Simulation summary

| compound | space group | case | functional | remark | result |
|---|---|---|---|---|---|
| gaseous LaCl(SH) | - | name: chloro(sulfanyl)lanthanum | ωB97M-V//ωB97X-D3(BJ) | not checked against measurements | EA_ad 1.30 eV |
| bcc Mo(110) / 3 atomic planes of Ta-terminated rock-salt TaN(111) / bcc W(110) junction | - | stacking sequence from the bottom, 6:5:6 surface-cell match, coherency strain at most 1.1%, relative azimuthal rotation of close-packed rows between neighbours 19° then 19° | PBEsol + Landauer transport | the same calculation in r2SCAN missed its lab check on sharp joins of pure metals; an idealized interface | areal resistance 1.94 fΩ m²; mean electron reflectivity seen from the lower Mo 71.8 %; R̄ (incident from top W) 61.8 %; Landauer conductance per unit area 0.3441 ×10¹⁵ S/m² |
| aqueous cleavage of the Si-O bond of Si(OSiH3)2(SiH3)-OSiH3 (a cluster model of silicon's native oxide) by water (helped by H3PO4) | - | 3 additional explicit waters, etchant concentration 1 mol/L, associative mechanism, alternative to the lowest-energy path located | r2SCAN-D4/SMD//B3LYP-D4 | this method missed its lab check | Gibbs free energy barrier at 25 °C (largest rise from the reactants or any preceding minimum) 97.3 kJ mol⁻¹ |
| Si–N scission reaction between F⁻ and a water-solvated silicon nitride cluster (Si(NH2)(OH)2-NHSiH3) | - | 3 additional explicit water molecules, 1 M etchant, associative mechanism | ωB97M-V/C-PCM//B3LYP-D4 | this method missed its lab check; ωB97M-V's Si-N barriers are far below those from measured etch rates | Gibbs free energy barrier at 25 °C (largest rise from the reactants or any preceding minimum) 66.7 kJ mol⁻¹; common logarithm of the transition-state theory (TST) rate per bond per second in 1 molar etchant at 25 °C 1.1 |
| bond scission of adsorbed CH3CH2CHC that gives CH3CHCHC* and H* on molybdenum (110) | - | - | rev-vdW-DF2 | not checked against measurements | reaction energy with each species adsorbed separately -0.54 eV |
| reaction Mo((CH3)3CNH)((CH3)3CN)(NH2)* → Mo((CH3)3CNH2)((CH3)3CN)(NH)* on Mo/N-terminated β-Mo2N(001) | - | - | harmonic transition-state theory on r2SCAN+rVV10//rev-vdW-DF2 | the same calculation in rev-vdW-DF2 missed its lab check on barriers; the program warned about an electronic state | 200 °C forward rate constant, log10(k/s⁻¹) -1.1; 300 °C forward rate constant, log10(k/s⁻¹) 1.6; 400 °C forward rate constant, log10(k/s⁻¹) 3.5 |
| gas-phase addition Mo((CH3)3CN)2(N(CH3)2)2 + H2 → MoH((CH3)3CNH)((CH3)3CN)(N(CH3)2)2 | - | - | ωB97M-V//ωB97X-D3(BJ) | not checked against measurements | 298 K reaction enthalpy 24.6 kJ mol⁻¹; reaction Gibbs free energy (T = 100 °C, p = 1 bar) 80.9 kJ mol⁻¹; reaction Gibbs free energy (T = 200 °C, p = 1 bar) 95.4 kJ mol⁻¹; reaction Gibbs free energy (T = 300 °C, p = 1 bar) 110.0 kJ mol⁻¹; reaction Gibbs free energy (T = 400 °C, p = 1 bar) 124.5 kJ mol⁻¹ |
| amorphous In-Ga-Zn-O (In:Ga:Zn = 3:2:1) | - | O atom (bonded to 4 In; 3.81 Å from the defect) at an O vacancy holding one H (charge +1; as H on metal; the missing O was bonded to 2 In and 2 Ga; nearest metals Ga at 2.1 Å, In at 2.2 Å, In at 2.2 Å, Ga at 2.4 Å and In at 3.5 Å) | r2SCAN | not checked against measurements; a learned potential made the glass; without the cell's charged background, about 0.2 eV higher per unit of positive charge; with the core hole its sign may differ | initial-state contribution to the O 1s binding energy shift from the average over O atoms in the defect-free film -0.39 eV; ΔE_B(O 1s, initial state) with respect to the same site in the defect-free cell 0.06 eV |
| monoclinic ZrO2 | P21/c | N on O's site next to a vacancy of O, charge 0, spin 1/2, on the O site with 4 Zr at a mean 2.21 Å and the O site with 3 Zr at a mean 2.09 Å, about C1 symmetry, nucleus: Zr with 5 O at 2.06 to 2.29 Å and 1 N at 2.09 Å, 3.48 Å from the atom with the most spin | HSE06 | not checked against measurements; the sign means little, as η is near 1 | quadrupole interaction constant eQV_zz/h for zirconium-91 44.1 MHz; quadrupole asymmetry parameter 0.90 |
| ruthenium monoaluminide (RuAl) | Pm-3m, no. 221 | [111] tensile deformation with full transverse and shear relaxation | r2SCAN | run without spin, though a magnetic state lies lower at the highest stress; past the first instability in r2SCAN | separation of the ruthenium–aluminum neighbours most extended by the load at 30% applied tensile strain 3.356 Å |
| isolated Mo adatom on Cu(100) whose top layer contains Ge at a fraction of 1/4 | - | - | r2SCAN+rVV10 | this method missed its lab check on metal adatoms; the adatom is metastable, as it's lower once it enters or rearranges the surface; the added element's arrangement is assumed | E_ad, free-atom reference (negative for exothermic adsorption) -2.522 eV |
| gas-phase dissociative electron attachment e⁻ + SnH3(SMe) → SnH2(SMe)⁻ + H | - | - | r2SCAN-D4//ωB97X-D3(BJ) | not checked against measurements | 0 K thermochemical threshold energy 0.77 eV |